Task: estimate the r2SCAN meta-GGA result for AuTl2 in No. 140.
Answer: enthalpy of formation -0.04 eV atom⁻¹

Task: estimate the r2SCAN+rVV10 result for Cu4RbS2Se in No. 63.
Answer: enthalpy of formation -0.46 eV atom⁻¹

Task: estimate the DD-RSH-CAM with spin-orbit coupling result for Cl3CsSn in No. 160.
Answer: computed smallest vertical gap relative to the band gap E_g, both from DD-RSH-CAM 0.03 eV

Q: What does r2SCAN meta-GGA give for Hf2PdTa3 in No. 123?
A: The ρ is 15.00 g/cm^3, the atomisation energy per atom is 7.02 eV atom⁻¹ and the density of states at the Fermi level is 0.82 per eV per atom.

Task: estimate the HSE06 hybrid DFT result for BeH3Na in No. 167.
Answer: net spin moment 0.00 μB per atom

Task: estimate the r2SCAN meta-GGA result for GeSeTe3Zr in No. 11.
Answer: maximum-to-minimum intralayer m_h* ratio 51.0 and m_h* (lightest in-plane direction) 0.18 m0

Q: What does r2SCAN+rVV10 give for CaIr2P2 in No. 154?
A: The hole effective mass in the heaviest direction is 1.20 m0, the separation ΔE between the top valence band and the next lower band at the hole band edge is 0.44 eV, the minimum interband spacing to the next-higher band over near-edge electron states is 0.15 eV, the minimum VB1–VB2 splitting over states near the VBM is 0.20 eV, the heavier-carrier mean m* is 1.05 m0 and the electron–hole directional contrast is 1.4.

Task: estimate the r2SCAN+rVV10 result for CLi2N2 in No. 139.
Answer: net spin moment 0.00 μB per atom